Calculated properties

We ran HSE06 on the (11-20) surface of TiSiC2 in R3m (4.8 Å film) and found that its electron affinity χ is 3.71 eV.